Calculated properties

Calculations on the aqueous cleavage of the Si-N bond of Si(OSiH3)(NH2)2-NHSiH3 (a cluster model of silicon oxynitride) by HF with H3O⁺ (3 further explicit waters, etchant at 1 mol/L, its parts already together, associative path) with ωB97M-V/SMD//B3LYP-D4 (remark: this method missed its lab check; probably overstates the barrier, as another protonated group would leave first; ωB97M-V's Si-N barriers are far below those from measured etch rates) yield a Gibbs energy of activation at 25 °C taken as the largest increase from the reactants or any preceding minimum of 20.5 kJ/mol and a log10 of the reaction rate per bond in 1/s from the Eyring equation at 25 °C with the preassociated etchant complex at 1 M of 9.2.
With HSE06 (partly with r2SCAN force constants) + T-matrix and Boltzmann transport, we obtain for a C atom occupying a Ga lattice site (C_{Ga}) in zinc-blende GaAs in F-43m (-1 charge state, 1 × 10²⁰ defects per cm³, excluding phonon scattering by free carriers) (remark: the same calculation in r2SCAN missed its lab check on dopants that give free carriers; the defect's scattering is probably a little low; from a small supercell, whose images affect the defect strongly; the force constants are rough) a lattice thermal conductivity (LTC) at T = 200 K of 30.1 W/m-K, a lattice thermal conductivity (LTC) at T = 400 K of 18.5 W/m-K and a lattice thermal conductivity (LTC) at T = 600 K of 13.5 W/m-K.
With rev-vdW-DF2, we obtain for one Sn atom filling a single Ta vacancy 1.2 Å beneath the Si-terminated (10-12) facet of TaSi2 (Sn moves off-site on relaxation) a height h of Sn above the top atoms of the bare surface of 0.03 Å, an off-centre displacement of the tin atom of 1.34 Å, a shortest Sn–Si distance of 2.83 Å, a shortest Sn–Ta distance of 3.23 Å, a net charge on tin (Bader partitioning) of 0.29 e and a maximum host-atom displacement of 0.93 Å.
Calculations on thermal ALD of WSi2 on the Si-terminated (112) face of WSi2 in its tetragonal structure (W(CO)6 pulse then SiH4 pulse) (doses: 10 Pa for 2 s then 100 Pa for 10 s, with 5 s purges) with a mean-field microkinetic model on r2SCAN+rVV10//rev-vdW-DF2 (worse than guessing on published processes) (remark: this model missed its lab check; growth from the precursor alone may be false; the model has no sink for the precursor's carbon, so any that stays limits growth; saturation is unsure, as dense layers rebuild the surface; no growth of WSi2, with solid C favoured; that may be false, as this functional puts deposition too far uphill) yield a net per-cycle Si growth at 100 °C of 0.00 atoms/nm² and a net per-cycle W growth at 100 °C of 0.00 atoms/nm².
With LAK on r2SCAN geometries, we obtain for an In atom (bonded to 5 O and 1 H; to 6 O without the defect; 2.12 Å from the defect) at an O vacancy holding one H (charge +1; as H on metal; the missing O was bonded to 2 In and 2 Zn; nearest metals Zn at 2.0 Å, In at 2.2 Å, In at 2.2 Å, Zn at 2.5 Å and Zn at 3.5 Å) in amorphous In-Ga-Zn oxide (In:Ga:Zn = 2:1:1) (remark: such values missed their lab check, which had only other elements; a learned potential made the glass) a ¹¹⁵In nuclear quadrupole coupling constant (C_Q) of -103 MHz.
Calculations on BCl3 adsorbed on bare Ge(100), with buckled dimers (p(2×2)) (1.28 nm² cell) with transition-state theory on rev-vdW-DF2//r2SCAN+rVV10 (remark: this method missed its lab check on desorption; the adsorbed molecule has a nearly broken bond) yield an Arrhenius Ea for molecular desorption at 250 °C of 0.70 eV, a log10 of the first-order rate constant for molecular desorption in s⁻¹ at 150 °C of 7.5, a log10 of the first-order rate constant for molecular desorption in s⁻¹ at 250 °C of 9.1, a log10 of the first-order rate constant for molecular desorption in s⁻¹ at 350 °C of 10.2 and a log10 of the first-order rate constant for molecular desorption in s⁻¹ at 450 °C of 10.9.
Calculations on an O atom (bonded to 1 In, 1 Ga and 2 Zn; 3.94 Å from the defect) at interstitial H (charge -1; as a hydroxyl; nearest metals Zn at 2.6 Å, Ga at 2.7 Å, In at 2.7 Å, Zn at 2.8 Å and Ga at 2.8 Å) in amorphous form of InGaZnO4 with HSE06 on r2SCAN geometries (remark: such values missed their lab check; a learned potential made the glass; metals trap two of the electrons, and in HSE06 such forms are almost never as stable as charge +1; the sign means little, as η is near 1) yield a ¹⁷O NMR quadrupolar coupling parameter C_Q of -2.50 MHz.
Calculations on the initially clean (100) surface of MgO after 5.7 O per nm² have each been replaced by 2 F (1.41 nm^2 surface supercell) with r2SCAN+rVV10 (remark: a rebuilt layer, which a real surface needn't reach; from a provisional projection) yield an ICOHP_avg,before of retained Mg–O back bonds for surface Mg that ends up bonded to 1 added F of -1.40 eV and an average Mg-O back-bond ICOHP after surface modification (unbroken bonds, surface Mg with 1 added F) of -1.40 eV.